First-principles data

monoclinic HfZr₄O (C2/c), (010)-oriented surface
functional: DFT-r2SCAN
WF: 3.70 eV

rhombohedral Ti₃TaCo₈ (R3m)
functional: r2SCAN+DMFT at 600 K with a fixed double counting
resistivity change with the assumed scattering rate scaled by 0.1: 78 %

silver subfluoride (Ag2F) (P-3m1), (10-10) surface
functional: DFT-r2SCAN
surface energy: 0.74 J/m²

tetragonal Y₄Ga₂O (I4/mmm), temperature: 300
functional: Boltzmann equation in r2SCAN
mean phonon Γ/ω (r2SCAN, 300 K): 23.2 %

YFe2Ge2 (I4/mmm)
functional: revTPSS
theoretical density: 7.31 g/cm3
density of states at the Fermi energy: 0.42 per eV per atom

β-TiCu₃
functional: DFT-r2SCAN
average volume per atom: 12.6 Å^3/atom

rhombohedral HgInPSe (R3m), (112̄0)-oriented surface
functional: r2SCAN+rVV10
surface energy: 0.55 J/m²

GaAl2N3 (Cmc21), temperature: 600, bands: hse06, carriers: holes, doping: 19
functional: phonons at Γ and the response to a field (r2SCAN)
static dielectric constant εs (AMSET input): 8.7
effective polar phonon frequency in energy units: 102 meV

monoclinic Ga₂GeO₅ (P2₁/c)
functional: r2SCAN+rVV10
pressure coefficient of the mean refractive index: 0.54 10⁻³ per GPa
max. stress optical coefficient (SOC): 5.81 per TPa
maximum acousto-optic figure of merit M2 for longitudinal waves: 0.78 10⁻¹⁵ s³/kg
largest Brillouin scattering figure of merit n⁷p²/ρv: 20.5 10⁻⁹ m² s/kg

monoclinic Ta₂NbSe₂S₄ (Cm)
functional: optB88-vdW
formation enthalpy: -1.04 eV per atom

NaSbTeO6 (P-31c)
functional: DFT-HSE06
calculated band gap Eg: 4.41 eV

Cd3Te2Se (Imm2), start: r²SCAN, carriers: holes
functional: G0W0@r2SCAN
single-shot GW effective mass of holes in the lightest direction: 0.25 m0
mh* (G0W0, heaviest direction): 0.97 m0
assured hole density-of-states effective mass (G0W0): 0.47 m0
hole Fermi-surface complexity factor from one-shot GW: 1.0
assured hole complexity factor (G0W0): 1.0

MgAl2O4 spinel (Fd-3m)
functional: DFT-r2SCAN
magnetic moment: 0.00 μ_B/atom

orthorhombic CsIn₃Pb (Cmcm)
functional: r2SCAN+rVV10
magnetic moment: 0.00 μ_B/atom

monoclinic Nb₂V₂C₃ (C2/m)
functional: DFT-r2SCAN
bulk modulus B0: 235 GPa

Ti₂InN MAX phase
functional: DFT-r2SCAN
shear modulus μ: 97 GPa
elastic modulus: 239 GPa